Computed values

r2SCAN+rVV10 on r2SCAN geometries run on Si(100)-(2×1), with one F on each dimer atom, recoil ejection of F from the surface, kick 50° from the outward normal at a random open azimuth to the F atom, which has 1 F-Si bond to the surface and is outermost, 1.18 nm² cell at 0 K (remark: the same calculation in r2SCAN missed its lab check on differences between elements' cohesive energies) finished: frozen-atom removal energy (to take neutral F far away with every atom frozen) = 5.76 eV